Calculated properties

gaseous TiF4(AsH3), name: (arsine)tetrafluorotitanium
functional: ωB97X-D3(BJ)
q_Hirshfeld(Ti): 0.69 e
minimum Hirshfeld charge on a single F atom: -0.23 e
maximum Hirshfeld atomic charge q_max(F): -0.22 e
Hirshfeld charge on the arsine ligand: 0.22 e

gaseous TiCl3(NMe2)⁺, doublet, cation of: trichloro(dimethylamido)titanium
functional: ωB97X-D3(BJ)
q_Hirshfeld(Ti): 0.53 e
Hirshfeld partial charge on each chlorine atom: -0.02 e
Hirshfeld charge on the NMe2 ligand: 0.53 e
Hirshfeld Nα − Nβ for the Ti atom: 0.02
Hirshfeld Nα − Nβ for each Cl atom: 0.02
Hirshfeld spin population on the dimethylamido ligand: 0.93

gaseous TiF4(NCMe)⁺, doublet, rearranged, cation of: (acetonitrile)tetrafluorotitanium
functional: ωB97X-D3(BJ)
q_Hirshfeld(Ti): 0.95 e
minimum Hirshfeld charge on a single F atom: -0.14 e
maximum Hirshfeld atomic charge q_max(F): 0.04 e
Hirshfeld Nα − Nβ for the Ti atom: 0.04
minimum Hirshfeld spin population on any F atom: 0.01
highest Hirshfeld-partitioned spin population at a single F center: 0.04

gaseous Ti(vinyl)(OMe)3⁺, doublet, cation of: trimethoxo(vinyl)titanium
functional: ωB97X-D3(BJ)
q_Hirshfeld(Ti): 0.69 e
Hirshfeld (stockholder) charge on the ethenyl ligand: 0.41 e
Hirshfeld partial charge of each methoxide ligand: -0.03 e
Hirshfeld Nα − Nβ for the Ti atom: 0.06
Hirshfeld spin on the vinyl (C2H3) fragment: 0.89
Hirshfeld spin population on each methoxy ligand: 0.01